Compound & System & Theory & Remark & Result \\
\hline
a 2-atom Rh cluster on Ag(111) & lowest flat-lying form & r2SCAN+rVV10 & - & shortest Rh-Rh distance in the cluster 2.34 angstrom; minimum distance to surface Ag atoms 2.67 angstrom; cluster net charge from Bader analysis -0.10 e; Σm_Hirshfeld over the cluster atoms (spin only) 2.8 Bohr magnetons; adhesion energy relative to the free cluster frozen in its supported geometry (positive = bound) 4.54 eV \\
cluster of 3 Rh atoms on the bare RuAl(110) surface & lowest heaped or upright form & PBEsol & the heaped form may be barely stable, or a saddle & shortest Rh-Rh distance in the cluster 2.37 angstrom; minimum distance to surface Al atoms 2.39 angstrom; cluster net charge from Bader analysis -0.92 e; Σm_Hirshfeld over the cluster atoms (spin only) 0.9 Bohr magnetons; adhesion energy relative to the free cluster frozen in its supported geometry (positive = bound) 8.08 eV \\
rhodium cluster containing 4 atoms on alpha-cristobalite SiO$_{2}$(101), single silanol density 4.9 per nm² & lowest flat-lying form & r2SCAN+rVV10 & - & shortest Rh-Rh distance in the cluster 2.30 angstrom; minimum distance to surface O atoms 2.18 angstrom; cluster net charge from Bader analysis 0.05 e; Σm_Hirshfeld over the cluster atoms (spin only) 3.9 Bohr magnetons; adhesion energy relative to the free cluster frozen in its supported geometry (positive = bound) 1.74 eV \\
a 2-atom Rh cluster on Ru(0001) & lowest flat-lying form & r2SCAN+rVV10 & - & shortest Rh-Rh distance in the cluster 2.60 angstrom; minimum distance to surface Ru atoms 2.42 angstrom; cluster net charge from Bader analysis -0.33 e; Σm_Hirshfeld over the cluster atoms (spin only) 0.0 Bohr magnetons; adhesion energy relative to the free cluster frozen in its supported geometry (positive = bound) 8.09 eV \\
5-atom rhodium nucleus on the clean α-Al$_{2}$O$_{3}$(0001) surface & lowest flat-lying form & r2SCAN+rVV10 & the flat form isn't level & shortest Rh-Rh distance in the cluster 2.35 angstrom; minimum distance to surface O atoms 2.20 angstrom; cluster net charge from Bader analysis -0.36 e; Σm_Hirshfeld over the cluster atoms (spin only) 4.7 Bohr magnetons; adhesion energy relative to the free cluster frozen in its supported geometry (positive = bound) 6.42 eV \\
cluster of 4 Rh atoms on the bare TiN(100) surface & lowest heaped or upright form & r2SCAN+rVV10 & - & shortest Rh-Rh distance in the cluster 2.48 angstrom; minimum distance to surface N atoms 1.94 angstrom; cluster net charge from Bader analysis -1.33 e; Σm_Hirshfeld over the cluster atoms (spin only) 0.0 Bohr magnetons; adhesion energy relative to the free cluster frozen in its supported geometry (positive = bound) 8.95 eV \\
Rh6 cluster adsorbed on the clean ($\bar{1}$11) surface of monoclinic HfO$_{2}$ & lowest flat-lying form & r2SCAN+rVV10 & - & shortest Rh-Rh distance in the cluster 2.45 angstrom; minimum distance to surface O atoms 2.02 angstrom; cluster net charge from Bader analysis 0.11 e; Σm_Hirshfeld over the cluster atoms (spin only) 5.9 Bohr magnetons; adhesion energy relative to the free cluster frozen in its supported geometry (positive = bound) 8.03 eV \\
cluster of 4 Rh atoms on the bare GaN(10$\bar{1}$0) surface & lowest flat-lying form & r2SCAN+rVV10 & - & shortest Rh-Rh distance in the cluster 2.40 angstrom; minimum distance to surface N atoms 1.97 angstrom; cluster net charge from Bader analysis 0.08 e; Σm_Hirshfeld over the cluster atoms (spin only) 1.8 Bohr magnetons; adhesion energy relative to the free cluster frozen in its supported geometry (positive = bound) 9.35 eV \\
cluster of 5 Rh atoms on the bare AlN(10$\bar{1}$0) surface & lowest flat-lying form & r2SCAN+rVV10 & - & shortest Rh-Rh distance in the cluster 2.45 angstrom; minimum distance to surface N atoms 1.98 angstrom; cluster net charge from Bader analysis -1.29 e; Σm_Hirshfeld over the cluster atoms (spin only) 4.5 Bohr magnetons; adhesion energy relative to the free cluster frozen in its supported geometry (positive = bound) 11.69 eV \\
a 4-atom Rh cluster on bare α-MoO3(010) & lowest heaped or upright form & r2SCAN+rVV10 & an atom lies within the surface & shortest Rh-Rh distance in the cluster 2.66 angstrom; minimum distance to surface O atoms 1.95 angstrom; cluster net charge from Bader analysis 2.36 e; Σm_Hirshfeld over the cluster atoms (spin only) 1.7 Bohr magnetons; adhesion energy relative to the free cluster frozen in its supported geometry (positive = bound) 9.95 eV \\
cluster of 5 Rh atoms on the bare TaC(100) surface & lowest flat-lying form & r2SCAN+rVV10 & - & shortest Rh-Rh distance in the cluster 2.69 angstrom; minimum distance to surface C atoms 1.90 angstrom; cluster net charge from Bader analysis -1.71 e; Σm_Hirshfeld over the cluster atoms (spin only) 0.0 Bohr magnetons; adhesion energy relative to the free cluster frozen in its supported geometry (positive = bound) 17.94 eV \\
cluster of 3 Rh atoms on Si$_{0.5}$Ge$_{0.5}$(100)-2×1 whose dimer atoms are all singly H-terminated & lowest form found, including any reaction with the surface & r2SCAN+rVV10 & an atom lies within the surface; it reacts with the surface, and a lower structure may well be missing & shortest Rh-Rh distance in the cluster 2.72 angstrom; minimum distance to surface H atoms 1.70 angstrom; cluster net charge from Bader analysis -2.60 e; Σm_Hirshfeld over the cluster atoms (spin only) 0.3 Bohr magnetons; adhesion energy relative to the free cluster frozen in its supported geometry (positive = bound) 11.56 eV \\
cluster of 6 Rh atoms on the bare MgO(100) surface & lowest flat-lying form & r2SCAN+rVV10 & - & shortest Rh-Rh distance in the cluster 2.43 angstrom; minimum distance to surface O atoms 2.16 angstrom; cluster net charge from Bader analysis -0.81 e; Σm_Hirshfeld over the cluster atoms (spin only) 4.0 Bohr magnetons; adhesion energy relative to the free cluster frozen in its supported geometry (positive = bound) 4.81 eV \\
a 4-atom Rh cluster on θ-TaN(0001), with a full layer of NH in the places of the next N & lowest flat-lying form & PBEsol & a lower flat form between the capping groups may have been missed; an idealized termination & shortest Rh-Rh distance in the cluster 2.31 angstrom; minimum distance to surface H atoms 2.07 angstrom; cluster net charge from Bader analysis -0.19 e; Σm_Hirshfeld over the cluster atoms (spin only) 3.3 Bohr magnetons; adhesion energy relative to the free cluster frozen in its supported geometry (positive = bound) 0.97 eV \\
Rh_5/β-Si$_{3}$N$_{4}$(10$\bar{1}$0), NH$_{2}$ density 4.5 nm⁻², NH density 4.5 nm⁻² & lowest heaped or upright form & r2SCAN+rVV10 & may include a change of the surface itself; an atom lies within the surface & shortest Rh-Rh distance in the cluster 2.36 angstrom; minimum distance to surface N atoms 2.13 angstrom; cluster net charge from Bader analysis -0.43 e; Σm_Hirshfeld over the cluster atoms (spin only) 1.0 Bohr magnetons; adhesion energy relative to the free cluster frozen in its supported geometry (positive = bound) 5.04 eV \\
Rh ad-cluster of 5 atoms on Ir(111) & lowest flat-lying form & r2SCAN+rVV10 & its magnetic state differs between methods & shortest Rh-Rh distance in the cluster 2.62 angstrom; minimum distance to surface Ir atoms 2.56 angstrom; cluster net charge from Bader analysis 0.25 e; Σm_Hirshfeld over the cluster atoms (spin only) 5.0 Bohr magnetons; adhesion energy relative to the free cluster frozen in its supported geometry (positive = bound) 14.74 eV \\
Rh_2 cluster on a 1T-PtSe$_{2}$ monolayer & lowest heaped or upright form & r2SCAN+rVV10 & - & shortest Rh-Rh distance in the cluster 2.30 angstrom; minimum distance to surface Se atoms 2.47 angstrom; cluster net charge from Bader analysis 0.17 e; Σm_Hirshfeld over the cluster atoms (spin only) 3.2 Bohr magnetons; adhesion energy relative to the free cluster frozen in its supported geometry (positive = bound) 2.53 eV \\
Rh_6 on bare wz-ZnO(10$\bar{1}$0) & lowest heaped or upright form & r2SCAN+rVV10 & - & shortest Rh-Rh distance in the cluster 2.32 angstrom; minimum distance to surface O atoms 2.19 angstrom; cluster net charge from Bader analysis 0.48 e; Σm_Hirshfeld over the cluster atoms (spin only) 5.4 Bohr magnetons; adhesion energy relative to the free cluster frozen in its supported geometry (positive = bound) 6.72 eV \\
Rh ad-cluster of 5 atoms on Ta(110) & lowest flat-lying form & r2SCAN+rVV10 & - & shortest Rh-Rh distance in the cluster 2.85 angstrom; minimum distance to surface Ta atoms 2.45 angstrom; cluster net charge from Bader analysis -4.23 e; Σm_Hirshfeld over the cluster atoms (spin only) 0.0 Bohr magnetons; adhesion energy relative to the free cluster frozen in its supported geometry (positive = bound) 28.10 eV \\
Rh_5/Gr & lowest heaped or upright form & r2SCAN+rVV10 & - & shortest Rh-Rh distance in the cluster 2.32 angstrom; minimum distance to surface C atoms 2.18 angstrom; cluster net charge from Bader analysis 0.47 e; Σm_Hirshfeld over the cluster atoms (spin only) 5.0 Bohr magnetons; adhesion energy relative to the free cluster frozen in its supported geometry (positive = bound) 2.33 eV \\
Rh_3 cluster on 1L-MoTe$_{2}$ & lowest flat-lying form & r2SCAN+rVV10 & - & shortest Rh-Rh distance in the cluster 2.47 angstrom; minimum distance to surface Te atoms 2.49 angstrom; cluster net charge from Bader analysis -0.57 e; Σm_Hirshfeld over the cluster atoms (spin only) 1.0 Bohr magnetons; adhesion energy relative to the free cluster frozen in its supported geometry (positive = bound) 5.82 eV \\
cluster of 4 Rh atoms on the bare TiC(100) surface & lowest flat-lying form & r2SCAN+rVV10 & - & shortest Rh-Rh distance in the cluster 2.58 angstrom; minimum distance to surface C atoms 1.91 angstrom; cluster net charge from Bader analysis -0.62 e; Σm_Hirshfeld over the cluster atoms (spin only) 2.4 Bohr magnetons; adhesion energy relative to the free cluster frozen in its supported geometry (positive = bound) 11.02 eV \\
a 3-atom Rh cluster on bare C54-TiSi2(001) & lowest form found, including any reaction with the surface & r2SCAN+rVV10 & it reacts with the surface, and a lower structure may well be missing; the thin slab distorts; the surface is metastable, as it has a lower form & shortest Rh-Rh distance in the cluster 2.74 angstrom; minimum distance to surface Si atoms 2.25 angstrom; cluster net charge from Bader analysis -3.52 e; Σm_Hirshfeld over the cluster atoms (spin only) 0.0 Bohr magnetons; adhesion energy relative to the free cluster frozen in its supported geometry (positive = bound) 16.96 eV \\
a 6-atom Rh cluster on Mo(110) & lowest heaped or upright form & r2SCAN+rVV10 & - & shortest Rh-Rh distance in the cluster 2.49 angstrom; minimum distance to surface Mo atoms 2.42 angstrom; cluster net charge from Bader analysis -2.50 e; Σm_Hirshfeld over the cluster atoms (spin only) 0.0 Bohr magnetons; adhesion energy relative to the free cluster frozen in its supported geometry (positive = bound) 19.81 eV \\